According to LDA, the magnesium mercury zinc sulfide MgHgZn2S4 [#6] (remark: doubtful: it includes the strain energy of another functional's geometry) has an energy of mixing from HgZnS2 and MgZnS2 in the R3m structure of -1.928 meV/atom.